Calculated properties

compound	symmetry	case	functional	remark	result
rhombohedral MoV$_{2}$S$_{6}$	R$\bar{3}$	uniaxially strained by +2.4% along [11$\bar{2}$0]	rVV10	-	softest optical mode frequency at q = 0 (negative if unstable) -70.53 cm^-1
CaZnP	C2/m	+1% uniaxial strain along [010]	HSE	-	softest optical mode frequency at q = 0 (negative if unstable) 123.0 cm^-1
monoclinic Sc$_{2}$AlN$_{3}$	P2/m	-	HSEsol	-	calculated band gap E$_{g}$ 1.33 eV
tetragonal CuGa$_{2}$AsS$_{2}$	I$\bar{4}$m2	-	r²SCAN	without LO-TO splitting	highest Γ-point phonon frequency 349 cm^-1
rhombohedral GeSi$_{8}$C	R3m	pressure: 16 GPa	GGA-PBEsol	-	volume per atom 16.0 Å^3/atom
Ba3SrHf2S8	C2	-	r²SCAN	-	softest optical mode frequency at q = 0 (negative if unstable) 49.57 cm^-1; average high-frequency dielectric constant 4.378; isotropically averaged refractive index n(λ → ∞) 2.092
tetragonal RuCuZn	P4/nmm	-	MS-B86bl	-	formation energy -0.06 eV atom⁻¹
tetragonal K$_{2}$MgTiTe$_{4}$	I$\bar{4}$2m	-	GGA-PBEsol	-	hole conductivity effective mass (directional harmonic mean) 0.764 mₑ; G$_{VRH}$ 10.60 GPa; Young's modulus (Voigt–Reuss–Hill average) 27.08 GPa; stiffness matrix element C11 31.98 GPa; stiffness matrix element C12 12.06 GPa